{"formula": "monoclinic (P21/c) Hf0.5Zr0.5O2 with Sr on 3.12% of the cation sites and compensating vacancies on 1.56% of the O sites", "case": "clamped to the polar phase's (001) plane at -3% biaxial strain, in its own lowest orientation, one quasi-random Zr16Hf15SrO63 cell", "xc": "r²SCAN+rVV10", "average dynamical charge of Sr, Born (transverse) [e]": 2.70, "average dynamical charge of Hf, Born (transverse) [e]": 5.18, "average dynamical charge of Zr, Born (transverse) [e]": 5.25, "average dynamical charge of O, Born (transverse) [e]": -2.61}